Computed values

dissociation of adsorbed CH3CHI into adsorbed CH2CHI and H on Ru(0001)
functional: rev-vdW-DF2
remark: a reactant or product has no intact minimum; further bonds break past the saddle
C-H distance in the transition state (breaking bond): 1.43 Å
magnitude of the transition state's imaginary frequency (rigid slab): 661 cm-1
net Bader charge on the adsorbate in the transition state: 0.03 e
zero-point correction to the forward barrier: -0.02 eV